According to PBEsol, monoclinic SrGaTaO<sub>5</sub> in C2/c, no. 15 has a lowest Γ-point phonon frequency excluding acoustic modes (imaginary reported as negative) of 63.93 1/cm.

According to revPBE0, rhombohedral Ni<sub>2</sub>FeTaO<sub>6</sub> in R3, no. 146 has a theoretical largest eigenvalue gap in the neighborhood of the Fermi level of 4.286 eV, a theoretical highest occupied to lowest unoccupied eigenvalue gap of 4.286 eV and a maximum local spin moment of 4.120 μ_B.

According to r2SCAN, tetragonal TaRu<sub>3</sub>Ge<sub>2</sub> in P4/mmm, no. 123 has a ΔE<sub>f</sub> of -0.28 eV atom⁻¹.

According to LDA, neutral N<sub>i</sub> in tetragonal TaNb<sub>7</sub> in I4/mmm, no. 139 (32-atom cell, Ta-rich) (remark: doubtful: it includes the strain energy of another functional's geometry) has a formation energy of -3.73 eV.

According to PBEsol, neutral Hf<sub>i</sub> in trigonal Hf<sub>3</sub>CrAl<sub>3</sub>Ge<sub>2</sub> in P31m, no. 157 (27-atom cell, from the pure elements) has a formation energy of 3.81 eV.

According to r2SCAN, tetragonal Ca<sub>4</sub>Co<sub>4</sub>B<sub>3</sub>C in I4mm, no. 107 has a ΔE<sub>f</sub> of -0.27 eV atom⁻¹.

At the OFR2 level, trigonal InGaSTe in P-3m1, no. 164 (remark: doubtful: the gap is so narrow that the bands may be crossed or inverted) shows a theoretical E<sub>gap</sub> of 0.03 eV.

At the r2SCAN level, Sr<sub>Rb</sub> in tetragonal RbNaMg<sub>2</sub>P<sub>2</sub> in P4mm, no. 99 (1 in 8) shows an a-axis length of 4.381 Å, a c-axis length of 7.697 Å, an average nearest-neighbor distance at the 13-coordinate dopant site of 3.562 Å and a relative change in mean atomic volume of -2.280 %.

According to RS-DDH, cubic Cs<sub>2</sub>NaInH<sub>6</sub> in Fm-3m, no. 225 has a theoretical largest eigenvalue gap in the neighborhood of the Fermi level of 3.091 eV and a theoretical highest occupied to lowest unoccupied eigenvalue gap of 3.091 eV.

At the PBEsol level, a neutral Co vacancy (next to 6 Al, 6 Co and 2 Nb) in NbCo6Al5 in Cmmm (36-atom cell) shows a density of states within about 0.4 eV of the Fermi energy of 0.591 states/eV per atom, a spin polarization near E<sub>F</sub> of 13.01 %, a total spin magnetic moment of the cell of 3.379 μ_B and a maximum local spin moment of 0.355 μ_B.

According to HSE06, Si<sub>Ge</sub> (next to 2 Ge and 8 Hf) in monoclinic Hf<sub>4</sub>MoGe<sub>3</sub> in C2/c, no. 15 (1 in 12) (remark: doubtful: it includes the strain energy of another functional's geometry) has a substitution energy of -0.36 eV.

According to HSE06, the (0001) surface of DyOF in R-3m (6.3 Å film) has a maximum local spin moment of 4.913 μ_B.

At the r2SCAN level, Zn<sub>Pt</sub> in tetragonal Fe<sub>2</sub>Pt<sub>2</sub>Ni<sub>3</sub> in I4/mmm, no. 139 (1 in 10) shows a density of states within about 0.4 eV of the Fermi energy of 0.930 states/eV per atom, a spin polarization near E<sub>F</sub> of -62.62 %, a total spin magnetic moment of the cell of 43.64 μ_B and a maximum local spin moment of 3.096 μ_B.

At the PBEsol level, monoclinic Au<sub>4</sub>GeBi<sub>2</sub> in P2<sub>1</sub>/m, no. 11 shows a minimum nearest-neighbour distance of 2.535 Å.

According to HSE12, Pb<sub>Fe</sub> (6-fold site) in tetragonal Fe<sub>3</sub>O<sub>4</sub> in I4<sub>1</sub>/amd, no. 141 (1 in 12) has a total spin magnetic moment of the cell of 50 μ_B and a maximum local spin moment of 4.253 μ_B.

According to r2SCAN+SOC, neutral V<sub>B</sub> (site 2 of 3) in orthorhombic Ta<sub>2</sub>NbMoB<sub>4</sub> in Amm2, no. 38 (24-atom cell, from the pure elements) (remark: doubtful: it includes the strain energy of another functional's geometry) has a formation energy of 1.90 eV.

At the PBEsol level, cubic RaF<sub>2</sub>(110) surface in Fm-3m, no. 225 (9.0 Å film) shows an electron affinity of 0.96 eV.

According to MACE-MPA-0+D3(BJ) (machine-learned potential), tetragonal Sr<sub>3</sub>SiO<sub>5</sub> in P4/ncc, no. 130 has a ΔE<sub>f</sub> of -3.22 eV atom⁻¹.

At the MACE-MPA-0+D3(BJ) (machine-learned potential) level, tetragonal CuIn<sub>2</sub>AsS<sub>2</sub> in I-4m2, no. 119 (remark: without LO-TO splitting) shows a highest-frequency Γ mode without LO–TO splitting of 297 1/cm.

At the HSE06 level, Cl substituting for Se in La4Te2SeS in P2/m (1 in 4) (remark: doubtful: the average over energy may be far from the value at the Fermi level itself, and can even change the other way) shows a density of states within about 0.4 eV of the Fermi energy of 0.395 states/eV per atom.

At the PET-OMat-S (machine-learned potential) level, hexagonal CrRu<sub>2</sub>(10-10) surface in P6<sub>3</sub>/mmc, no. 194 (3.6 Å film) shows a specific surface energy of 2.69 J/m².

At the HSE06 level, Rh<sub>In</sub> in zinc-blende InSb (1 in 16) (remark: doubtful: a hybrid seldom loses a moment, so this one has probably kept a false state from its start) shows a total spin magnetic moment of the cell of 0.000 μ_B and a maximum local spin moment of 0.000 μ_B.

At the WC level, NbW2CN2 in Amm2 shows a density of states within about 0.4 eV of the Fermi energy of 0.300 states/eV per atom.

At the r2SCAN+D3(BJ) level, Ta substituting for Ca (10-fold site) in Ca3SiO in Imma (1 in 18) shows a theoretical highest occupied to lowest unoccupied eigenvalue gap of 0.000 eV.